rock-salt scandium bismuthide by r2SCAN -> phonon-limited resistivity at 300 K 19.6 μΩ cm
intermetallic Zr2ZnAl3 (R-3m) by r2SCAN -> phonon-limited resistivity at 300 K 21.9 μΩ cm
intermetallic LiCu2Sn (P63/mmc) by r2SCAN -> phonon-limited resistivity at 300 K 7.4 μΩ cm
SrH (P-3m1) by PBEsol -> phonon-limited resistivity at 300 K 52.6 μΩ cm
Sr2GeC3H2 (R-3m) by r2SCAN -> phonon-limited resistivity at 300 K 31.9 μΩ cm
intermetallic Ni3Zn5 (Cmmm) by r2SCAN -> phonon-limited resistivity at 300 K 9.5 μΩ cm
YAl2Si2 (yttrium aluminum silicide) (P-3m1) by PBEsol -> phonon-limited resistivity at 300 K 14.3 μΩ cm
Ta2ReTc (Fm-3m) by r2SCAN -> phonon-limited resistivity at 300 K 4.3 μΩ cm
ordered ScHf0.5Zr0.5N2 (P4/mmm) by PBEsol -> phonon-limited resistivity at 300 K 9.3 μΩ cm
PdTl (P6/mmm) by r2SCAN -> phonon-limited resistivity at 300 K 18.1 μΩ cm
ditantalum silicide (I4/mcm) by PBEsol -> phonon-limited resistivity at 300 K 37.3 μΩ cm; vs experiment: resistivity 124 μΩ cm (C16)
intermetallic BaMg2Ag2 (I4/mmm) by r2SCAN -> phonon-limited resistivity at 300 K 14.3 μΩ cm